First-principles data

gaseous HfH(iPr)3⁺, doublet, rearranged, cation of: hydridotriisopropylhafnium by ωB97X-D3(BJ) => shortest Hf–H interatomic distance 1.852 angstrom, shortest Hf–C interatomic distance 2.157 angstrom